formula & symmetry & theory & result \\
\hline
Na4ZnMnO6 & C2 & r2SCAN+U & mean electron mass 6.10 electron masses \\
BaZn$_{2}$ & C2/m, monoclinic & r2SCAN & interband ε2 (0.5 eV) 66; interband ε2 (0.75 eV) 53; interband ε2 (1 eV) 35; interband ε2 (1.25 eV) 25; interband ε2 (1.5 eV) 20; interband ε2 (2 eV) 13 \\
NiSnSe$_{4}$ & C2/m, monoclinic & r2SCAN+rVV10 & interband ε2 (3 eV) 9.4; interband ε2 (5 eV) 5.7 \\
Zr$_{5}$AuIn$_{4}$ & P4/mmm, tetragonal & r2SCAN & states at the Fermi level per eV per atom of its element (Zr 4d) 0.87; states at the Fermi level per eV per atom of its element (Au 5d) 0.10; states at the Fermi level per eV per atom of its element (In 5s) 0.026; states at the Fermi level per eV per atom of its element (In 5p) 0.13 \\
IrB & P$\bar{6}$m2, hexagonal & r2SCAN & resistivity times mean free path along worst axis 20.0 ×10⁻¹⁶ Ω m² \\
MgIn4 & I4/m & r2SCAN & elastic constant (C16) -1.7 GPa \\
NaLa4Se5 & I4/m & r2SCAN+rVV10 & interband ε2 (0.5 eV) 16; interband ε2 (0.75 eV) 18; interband ε2 (1 eV) 5.5; interband ε2 (1.25 eV) 2.4; interband ε2 (1.5 eV) 1.6; interband ε2 (2 eV) 2.1 \\
Ac$_{2}$CdOsO$_{8}$ & P$\bar{1}$, triclinic & HSE06 & calculated band gap 1.9 eV \\
HfTe2S6 & C2/m & r2SCAN+rVV10 & mean Bader charge (Hf) 2.23 e; mean Bader charge (Te) 1.28 e; mean Bader charge (S) -0.80 e \\
ScHfCoRh & F$\bar{4}$3m, cubic & r2SCAN & shear modulus 73.6 GPa; Young's modulus 190 GPa; Poisson ratio 0.29; density 9.73 g/cm³; hydrostatic bulk modulus 149 GPa; universal anisotropy index 0.02 \\
Rb$_{2}$VI$_{4}$Br$_{2}$ & C2/m, monoclinic & r2SCAN+U+rVV10 & sizes of spin moments (with spin-orbit coupling, V) 1.24 μB; net spin moment (with spin-orbit coupling) 1.04 μB per formula unit \\
Cu6TiGeS8 & #216 & r2SCAN & interband ε2 (3 eV) 7.5; interband ε2 (5 eV) 4.5 \\
TlAlSi3O8 & P-1 & r2SCAN & electrons per atom (filled shells, Tl 6s) 1.9; band centre from the valence band top (filled shells, Tl 6s) -1.85 eV; electrons per atom (filled shells, Tl 6p) 0.4; band centre from the valence band top (filled shells, Tl 6p) -2.30 eV; electrons per atom (filled shells, Al 3p) 0.7; band centre from the valence band top (filled shells, Al 3p) -3.53 eV \\
FrLiCdO2 & C2/m & r2SCAN & volume 18 Å³ per atom \\
Li$_{3}$Sr$_{2}$YbBiSb$_{2}$ & Amm2, orthorhombic & r2SCAN+rVV10 & mean Bader basin volume (Li) 4.3 Å³; mean Bader basin volume (Sr) 21.0 Å³; mean Bader basin volume (Yb) 20.1 Å³; mean Bader basin volume (Bi) 62.7 Å³; mean Bader basin volume (Sb) 52.9 Å³ \\
Tl$_{3}$PaF$_{8}$ & Pm$\bar{3}$m, cubic & r2SCAN & calculated band gap 3.6 eV \\
C10H6Br6HgN2 & C2/m & r2SCAN+rVV10 & elastic constant (C44) 1.7 GPa; elastic constant (C55) 5.4 GPa; elastic constant (C66) 7.7 GPa; elastic constant (C15) -1.8 GPa; elastic constant (C25) 0.9 GPa; elastic constant (C35) -1.6 GPa \\
Ca$_{3}$Ir$_{2}$Sn$_{4}$ & C2/m, monoclinic & r2SCAN & interband ε2 (0.5 eV) 50; interband ε2 (0.75 eV) 37; interband ε2 (1 eV) 29; interband ε2 (1.25 eV) 22; interband ε2 (1.5 eV) 20; interband ε2 (2 eV) 12 \\
Rh$_{6}$Al$_{2}$B & Fm$\bar{3}$m, cubic & r2SCAN & volume 13 Å³ per atom \\
Ca2AgFeO3Se & P4/nmm & HSE06 & calculated least direct gap 2.27 eV \\
Ca$_{2}$InGe$_{2}$ & P4/mbm, tetragonal & r2SCAN & electrons per atom (filled shells, In 5s) 1.3; band centre from the Fermi level (filled shells, In 5s) -5.62 eV; electrons per atom (filled shells, In 5p) 2.4; band centre from the Fermi level (filled shells, In 5p) -2.70 eV; electrons per atom (filled shells, Ge 4s) 1.5; band centre from the Fermi level (filled shells, Ge 4s) -8.36 eV \\
HfTi$_{3}$Zn$_{2}$ & P4mm, tetragonal & r2SCAN & mean interband ε2 from 800 to 2500 nm 24 \\
KMgCrBr$_{6}$ & P$\bar{3}$1c, trigonal & r2SCAN+U+rVV10 shifted to the HSE06 gap & refractive index at long wavelengths 1.86; electronic permittivity 3.45; refractive index at 589 nm 1.93; birefringence at long wavelengths 0.035; birefringence at 589 nm 0.048; Abbe number 15 \\
CeEuAl3O7 & Cmm2 & r2SCAN+U & electrons per atom (filled shells, Eu 4f) 6.9; band centre from the valence band top (filled shells, Eu 4f) -0.08 eV; electrons per atom (filled shells, Al 3p) 0.7; band centre from the valence band top (filled shells, Al 3p) -7.41 eV; electrons per atom (filled shells, O 2p) 5.1; band centre from the valence band top (filled shells, O 2p) -6.39 eV \\